Simulation summary

r2SCAN run on Ir3Ni in P4/mmm, (110) slab, film thickness 5.7 Å finished: theoretical band gap E_g = 0.00 eV
HSE06 run on Sr2IrIn2 in C2/m finished: theoretical band gap E_g = 0.00 eV
HSE06 run on CaYCu2Ge2 in P-3m1, (11-20) surface, 8.4 Å film finished: theoretical band gap E_g = 0.00 eV
HSE06 run on CsRhSe2 in R-3m finished: theoretical band gap E_g = 1.76 eV
HSE06 run on CoAgAl2 in I-4m2, (100) slab, film thickness 11.0 Å finished: theoretical band gap E_g = 0.00 eV
HSE06 run on MoCrP4 in Cm finished: theoretical band gap E_g = 0.00 eV
r2SCAN run on Hf2Ta3, (001) film, about 9 Å thick ({433} on the underlying cubic axes), with Sc for the outermost Hf finished: theoretical band gap E_g = 0.00 eV
r2SCAN+D3(BJ) run on TaMoS3Se in Pmc21, freestanding sheet, 2-layer-thick film finished: theoretical band gap E_g = 0.00 eV
WC run on BeHg3Te4 in I-42m finished: theoretical band gap E_g = 0.00 eV
PBEsol run on B19 WIr in Pmma, (110) slab, film thickness 5.9 Å finished: theoretical band gap E_g = 0.00 eV
r2SCAN+D3(BJ)+SOC run on SrMgPt2Sn in I-4m2, (100) slab, film thickness 4.3 Å finished: theoretical band gap E_g = 0.00 eV
HSE06 run on Au3AgSn3 in R-3 finished: theoretical band gap E_g = 0.00 eV